First-principles data

MgO (Fm-3m, cubic), B–F defect pair (BMg–FO), q = -1, point group C1, approximately Cs; HSE06 at r2SCAN's lattice; bond length B-O (at the defect): 1.402 Å; mean distance from F to 2 Mg neighbours (for the defect's F): 1.906 Å